Computed values

At the DFT (r2SCAN) level, orthorhombic ZnCuPd3 [Cmcm] shows a magnitude of the Zn quadrupole coupling constant of 0.863 MHz and a highest Zn NQR frequency of 0.244 MHz. According to DFT (r2SCAN), orthorhombic Mo2DyKO8 [Pbcn] has an avg. Bader vol. (K) of 20.6 Å3, an avg. Bader vol. (Dy) of 12.9 Å3, an avg. Bader vol. (Mo) of 10.0 Å3 and an avg. Bader vol. (O) of 15.8 Å3. At the r2SCAN+U level, orthorhombic OsFeSr4O8 [Cmmm] shows an average electron effective mass of 2.20 m_e. At the DFT (r2SCAN) level, tetragonal AuRbH2 [I4/mcm] shows an energy separation between the two highest valence bands of 0.88 eV. At the DFT (r2SCAN) level, orthorhombic CoGdB4 [Pbam] shows an avg. Bader vol. (Gd) of 13.8 Å3, an avg. Bader vol. (Co) of 10.1 Å3 and an avg. Bader vol. (B) of 8.5 Å3. At the DFT (r2SCAN) level, orthorhombic SnMn5 [Cmmm] shows a highest spin moment in any atom-centred sphere of 4.06 μB. According to DFT (r2SCAN), tetragonal InMgLa2 [P4/mmm] has an avg. Bader vol. (La) of 29.2 Å3, an avg. Bader vol. (Mg) of 26.4 Å3 and an avg. Bader vol. (In) of 40.1 Å3. At the DFT (r2SCAN) level, Li2PtH4 [I4/mmm] shows a hole effective mass in the ab plane of 4.5 m_e and a hole mass parallel to the c-axis of 0.74 m_e.